crystal	space group	system	theory	remark	equilibrium vacancy-mechanism diffusion activation energy Q, measured from its lowest-energy site [eV]
cubic W	Im-3m, No. 229	Cd solute	PBEsol on r2SCAN geometries	the same calculation in r2SCAN missed its lab check on differences between solutes	4.72